{"formula": "glassy InGaZnO4", "case": "O atom (bonded to 2 In, 1 Ga and 1 Zn; 2.83 Å from the defect) at interstitial H (charge -1; as H on metal; nearest metals Zn at 1.7 Å, Zn at 1.7 Å, In at 2.6 Å, Ga at 3.3 Å and Zn at 3.3 Å)", "xc": "r2SCAN", "remark": "not checked against measurements; a learned potential made the glass; usually not the lowest form at this charge; without the cell's charged background, about 0.2 eV higher per unit of positive charge; with the core hole its sign may differ", "initial-state O 1s binding energy relative to the average for oxygen in the defect-free film [eV]": 0.34, "defect-induced initial-state shift in the O 1s binding energy of the same atom [eV]": 0.04}
{"formula": "In-Ga-Zn oxide (amorphous, 2:1:1 metal atomic ratio)", "case": "O atom (bonded to 3 Ga; 3.34 Å from the defect) at an O vacancy (charge 0; the missing O was bonded to 2 Ga and 1 Zn; nearest metals Ga at 1.4 Å, Ga at 1.5 Å, Zn at 2.1 Å, Ga at 2.8 Å and Ga at 3.7 Å)", "xc": "r2SCAN", "remark": "not checked against measurements; a learned potential made the glass; with the core hole its sign may differ", "initial-state O 1s binding energy relative to the average for oxygen in the defect-free film [eV]": 0.56, "defect-induced initial-state shift in the O 1s binding energy of the same atom [eV]": 0.12}